{"formula": "silicon", "sg": "Fd3̄m, #227", "case": "Ar_i at the 90° Shockley partial, Burgers vector 1/6⟨112⟩, line along ⟨110⟩, glide plane (111), core structure: glide set, with the single-period reconstruction, one defect per 15.4 Å of line", "xc": "r2SCAN", "remark": "this method missed its lab check; the clean core has a lower form, which was corrected for", "binding energy to the dislocation (positive if they attract, Fermi level 0.08 eV above the valence band) [eV]": 2.91, "binding energy to the dislocation (positive if they attract, Fermi level 0.59 eV above the valence band) [eV]": 3.04}
{"formula": "silicon carbide", "sg": "F4̄3m, #216", "case": "vacant C site at the perfect dislocation of pure screw character, Burgers vector 1/2⟨110⟩, line along ⟨110⟩, core structure: glide set, reconstructed with a double period, one defect per 12.3 Å of line", "xc": "dielectric-dependent r²SCAN hybrid on r²SCAN geometries", "remark": "the same calculation in r2SCAN missed its lab check in Si; may include the metastable core's own relaxation", "binding energy to the dislocation (positive if they attract, charge +2) [eV]": 2.38}
{"formula": "GaAs", "sg": "F-43m", "case": "interstitial Cu at the perfect screw dislocation, Burgers vector 1/2⟨110⟩, line along ⟨110⟩, core structure: glide set, reconstructed with a double period, one defect per 16.0 Å of line", "xc": "HSE06 on r²SCAN geometries", "remark": "the same calculation in r2SCAN missed its lab check in Si; the core shifts or is rebuilt, so it depends on the defects' spacing", "binding energy to the dislocation (positive if they attract, charge +1) [eV]": 0.84}